First-principles data

Task: estimate the SevenNet-l3i5 (machine-learned potential) result for monoclinic InAlO₃ [Cm].
Answer: E_form -2.16 eV per atom

Task: estimate the GGA-PBE result for cubic perovskite strontium tin oxide (remark: doubtful).
Answer: hole effective mass (harmonic mean over directions) 1.035 m0

Task: estimate the SCAN result for trigonal Cd₃SSeTe [P3m1] ((0001) plane strained biaxially by -1.5%).
Answer: volume per atom 28.8 Å^3/atom

Task: estimate the PET-OMat-S (machine-learned potential) result for tetragonal SnBi [I-4m2] ((100) plane strained biaxially by +1.2%) (remark: without LO-TO splitting).
Answer: highest optical phonon frequency at Γ 76 cm^-1